Calculated properties

According to r²SCAN+D3(BJ)-ATM, Ba substituting for Sr (next to 10 Ag and 8 Zn) in Sr2Ag5Zn5 (Pmmm) (1 in 4) has a density of states within about 0.4 eV of the Fermi level of 0.415 states/eV per atom.
According to r²SCAN+SOC, a neutral indium-on-silicon antisite (site 2 of 3) in InPd3La2Si4 (P-4m2, tetragonal) (calculated in a cell of 30 atoms) has a density of states within about 0.4 eV of the Fermi level of 0.333 states/eV per atom.
According to r2SCAN, substitutional bismuth on the sulfur site (site 4 of 5) in Zn7MgS5Te3 (Cm, monoclinic) (site fraction 1/10) has a calculated widest gap near the Fermi level of 0.761 eV and a calculated gap between filled and empty levels of 0.252 eV.
According to PBEsol, GaAlAsSb (R3m) has a formation energy of -0.2 eV per atom.
According to PET-MAD-S 1.6 (machine-learned potential), ZnPt2ScSr (I-4m2, tetragonal) has a shear modulus (Hill average) of 29.07 GPa, a Young's modulus (Hill average) of 78.06 GPa, an elastic constant C11 of 106.4 GPa, an elastic constant C12 of 64.04 GPa, an elastic constant C13 of 67.72 GPa and an elastic constant C33 of 138.7 GPa.
At the r²SCAN+rVV10 level, NiAs-type cobaltous sulfide(10-10) surface (slab thickness = 14.3 Å) shows a surface energy of 1.0 J/m².
At the r²SCAN+rVV10 level, P substituting for In in Bi2Te3-type In2Te3 (R-3m) (1 in 14) shows a substitution energy of 1.0 eV.
At the LDA level, B2 RuV shows a density of states within about 0.4 eV of the Fermi level of 1.569 states/eV per atom.
At the HSE06 level, substitutional nitrogen on the oxygen site (2-fold site) in Al2SrGe2O8 (P-3, trigonal) (site fraction 1/24) (remark: doubtful) shows a calculated widest gap near the Fermi level of 2.173 eV.
According to r2SCAN, Co2Fe2Mn3 (R-3m, rhombohedral) has a density of states within about 0.2 eV of the Fermi level of 1.516 states/eV per atom.
According to PBEsol, La2YSb2 (P4/mbm) has a lowest optical phonon at the zone centre (negative if imaginary) of 61.97 cm⁻¹.
At the r2SCAN level, Bi4PtNi3Ti3 (Cm, monoclinic) shows a volume of 20 Å³ per atom.